DFT results

At the DFT (r2SCAN) level, rhombohedral Tl2PbS2 (R-3m, #166) shows an energy of formation of -0.53 eV/atom. At the DFT (r2SCAN) level, BaOs2P2 (I4/mmm) shows an energy of formation of -0.81 eV/atom. According to DFT (r2SCAN), orthorhombic BaPbSn2O6 (Imm2, #44) has an energy of formation of -2.01 eV/atom. At the hybrid DFT (HSE06) level, tetragonal Sr2SnGeO6 (I4/m, #87) shows an energy of formation of -2.27 eV/atom.